Hf$_4$CN [I4$_1$md] | r2SCAN | elongation ratio of the Wulff shape: 1.01 | equilibrium crystal shape (ECS) flatness: 1 | fractional area of the dominant set of symmetry-equivalent faces on the Wulff polyhedron: 53 % | ⟨γ⟩_Wulff: 2.324 J m⁻² | formation energy ΔE$_f$ for a 5 nm crystallite: -0.750 eV/atom | sphericity Ψ of the equilibrium particle shape: 0.94
Ba$_2$Zr$_2$O$_5$ [P4/mmm] | r2SCAN (remark: with most of the surface rearranged) | elongation ratio of the Wulff shape: 1 | equilibrium crystal shape (ECS) flatness: 1.27 | fractional area of the dominant set of symmetry-equivalent faces on the Wulff polyhedron: 33 % | ⟨γ⟩_Wulff: 1.079 J m⁻² | formation energy ΔE$_f$ for a 5 nm crystallite: -3.094 eV/atom | sphericity Ψ of the equilibrium particle shape: 0.93
Ta8Ir [I4/mmm] | r2SCAN | elongation ratio of the Wulff shape: 1.01 | equilibrium crystal shape (ECS) flatness: 1 | ⟨γ⟩_Wulff: 2.74 J m⁻² | formation energy ΔE$_f$ for a 5 nm crystallite: 0.161 eV/atom | sphericity Ψ of the equilibrium particle shape: 0.95
CoAl$_5$ [I4/mcm] | r2SCAN+rVV10 | elongation ratio of the Wulff shape: 1.07 | equilibrium crystal shape (ECS) flatness: 1 | fractional area of the dominant set of symmetry-equivalent faces on the Wulff polyhedron: 25 % | ⟨γ⟩_Wulff: 1.58 J m⁻² | formation energy ΔE$_f$ for a 5 nm crystallite: -0.035 eV/atom | sphericity Ψ of the equilibrium particle shape: 0.97
TiVB$_4$ [P6/mmm] | r2SCAN | elongation ratio of the Wulff shape: 1 | equilibrium crystal shape (ECS) flatness: 1.06 | fractional area of the dominant set of symmetry-equivalent faces on the Wulff polyhedron: 94 % | ⟨γ⟩_Wulff: 2.695 J m⁻² | formation energy ΔE$_f$ for a 5 nm crystallite: -0.759 eV/atom | sphericity Ψ of the equilibrium particle shape: 0.90
SrNi3 [P63/mmc] | r2SCAN | elongation ratio of the Wulff shape: 1 | equilibrium crystal shape (ECS) flatness: 1.2 | fractional area of the dominant set of symmetry-equivalent faces on the Wulff polyhedron: 25 % | ⟨γ⟩_Wulff: 1.31 J m⁻² | formation energy ΔE$_f$ for a 5 nm crystallite: 0.181 eV/atom | sphericity Ψ of the equilibrium particle shape: 0.95
NbP [I4$_1$md] | r2SCAN | elongation ratio of the Wulff shape: 1 | equilibrium crystal shape (ECS) flatness: 1 | fractional area of the dominant set of symmetry-equivalent faces on the Wulff polyhedron: 29 % | ⟨γ⟩_Wulff: 2.32 J m⁻² | formation energy ΔE$_f$ for a 5 nm crystallite: -0.821 eV/atom | sphericity Ψ of the equilibrium particle shape: 0.97
Zr$_2$AlGe [P2$_1$/m] | r2SCAN | elongation ratio of the Wulff shape: 1.01 | equilibrium crystal shape (ECS) flatness: 1.09 | ⟨γ⟩_Wulff: 1.751 J m⁻² | formation energy ΔE$_f$ for a 5 nm crystallite: -0.488 eV/atom | sphericity Ψ of the equilibrium particle shape: 0.92
Sr$_3$Mn$_2$O$_6$ [I4/mmm] | r2SCAN | elongation ratio of the Wulff shape: 1 | equilibrium crystal shape (ECS) flatness: 1.1 | fractional area of the dominant set of symmetry-equivalent faces on the Wulff polyhedron: 40 % | ⟨γ⟩_Wulff: 0.89 J m⁻² | formation energy ΔE$_f$ for a 5 nm crystallite: -2.593 eV/atom | sphericity Ψ of the equilibrium particle shape: 0.90
PbSe$_3$ [P2$_1$/m] | r2SCAN+rVV10 | elongation ratio of the Wulff shape: 1.73 | equilibrium crystal shape (ECS) flatness: 1.17 | fractional area of the dominant set of symmetry-equivalent faces on the Wulff polyhedron: 18 % | ⟨γ⟩_Wulff: 0.29 J m⁻² | formation energy ΔE$_f$ for a 5 nm crystallite: -0.171 eV/atom | sphericity Ψ of the equilibrium particle shape: 0.89
Ba$_4$O$_3$ [R$\bar{3}$m] | r2SCAN+rVV10 | elongation ratio of the Wulff shape: 1.1 | equilibrium crystal shape (ECS) flatness: 1 | ⟨γ⟩_Wulff: 0.46 J m⁻² | formation energy ΔE$_f$ for a 5 nm crystallite: -2.286 eV/atom | sphericity Ψ of the equilibrium particle shape: 0.91
Ti$_5$Re$_4$Zn [P4/mmm] | r2SCAN | elongation ratio of the Wulff shape: 1 | equilibrium crystal shape (ECS) flatness: 1.42 | fractional area of the dominant set of symmetry-equivalent faces on the Wulff polyhedron: 33.1 % | ⟨γ⟩_Wulff: 2.44 J m⁻² | formation energy ΔE$_f$ for a 5 nm crystallite: -0.120 eV/atom | sphericity Ψ of the equilibrium particle shape: 0.92
stannite Cu$_2$HgSnSe$_4$ [I$\bar{4}$2m] | r2SCAN+rVV10 | elongation ratio of the Wulff shape: 1 | equilibrium crystal shape (ECS) flatness: 1.18 | fractional area of the dominant set of symmetry-equivalent faces on the Wulff polyhedron: 31 % | ⟨γ⟩_Wulff: 0.49 J m⁻² | formation energy ΔE$_f$ for a 5 nm crystallite: -0.226 eV/atom | sphericity Ψ of the equilibrium particle shape: 0.95
Sc$_5$ZrN$_4$ [C2/m] | r2SCAN | elongation ratio of the Wulff shape: 1.01 | equilibrium crystal shape (ECS) flatness: 1.094 | fractional area of the dominant set of symmetry-equivalent faces on the Wulff polyhedron: 62 % | ⟨γ⟩_Wulff: 1.32 J m⁻² | formation energy ΔE$_f$ for a 5 nm crystallite: -1.534 eV/atom | sphericity Ψ of the equilibrium particle shape: 0.82
Y$_3$Ni$_4$As$_4$ [Immm] | r2SCAN | elongation ratio of the Wulff shape: 1.19 | equilibrium crystal shape (ECS) flatness: 1.12 | fractional area of the dominant set of symmetry-equivalent faces on the Wulff polyhedron: 24 % | ⟨γ⟩_Wulff: 1.192 J m⁻² | formation energy ΔE$_f$ for a 5 nm crystallite: -0.864 eV/atom | sphericity Ψ of the equilibrium particle shape: 0.94
Sc$_2$Ti$_2$O$_7$ [C2/m] | r2SCAN | elongation ratio of the Wulff shape: 1.01 | equilibrium crystal shape (ECS) flatness: 1.08 | fractional area of the dominant set of symmetry-equivalent faces on the Wulff polyhedron: 30 % | ⟨γ⟩_Wulff: 1.12 J m⁻² | formation energy ΔE$_f$ for a 5 nm crystallite: -3.443 eV/atom | sphericity Ψ of the equilibrium particle shape: 0.929